First-principles data

InKTe2 (I4/mcm, No. 140), (100) face, d_slab = 17.1 Å | hybrid DFT (HSE06) | calculated direct band gap 2.052 eV
HgTeSe2 (C2/m) | HSEsol | calculated direct band gap 1.147 eV | harmonic mean of the directional hole effective masses 0.486 m₀
AgCuAl2Te4 (I-42m), (100) surface, 15.2 Å film | hybrid DFT (HSE06) | calculated direct band gap 1.334 eV
MgGaAs (C2) | HISS+SOC (remark: doubtful) | calculated direct band gap 0.969 eV
PtRb2As2 (Cmcm, No. 63), (100) face, d_slab = 13.2 Å | HISS | calculated direct band gap 1.039 eV
Zn2BeTe3, (100)-oriented slab, parent-cubic {110} orientation, thickness of about 8 Å, with replacement of the outermost tellurium by oxygen | hybrid DFT (HSE06) | calculated direct band gap 2.011 eV
GaSF (P3m1, No. 156) | HISS | calculated direct band gap 5.177 eV
PtSn2Se6 (P-31m, No. 162), isolated sheet, 2L | r²SCAN+rVV10 | calculated direct band gap 1.476 eV
Cu2SiTe3 (Cc, No. 9), (010) face, d_slab = 12.5 Å | HISS | calculated direct band gap 1.035 eV
CdK2SbH (P2_1/m, No. 11), (100) face, d_slab = 14.1 Å | DFT (r2SCAN) | calculated direct band gap 1.134 eV
InGaSe3 (P21/m), sheet, 2 layers | HSE06+D3(BJ) | calculated direct band gap 1.949 eV
zinc-blende beryllium polonide | HISS+SOC | calculated direct band gap 2.054 eV
barium silicofluoride (R-3m, No. 166), (11-20) face, d_slab = 7.2 Å | DFT-PBEsol | calculated direct band gap 7.249 eV
BiLuO4 (P2_1/c, No. 14), (001) face, d_slab = 7.6 Å | hybrid DFT (HSE06) | calculated direct band gap 1.762 eV
Ba4GeBr4 (C2/m, No. 12) | DFT (r2SCAN) | calculated direct band gap 0.622 eV
HgZnS2 (Pmn21), (110) surface, 10.6 Å film | hybrid DFT (HSE06) | calculated direct band gap 1.798 eV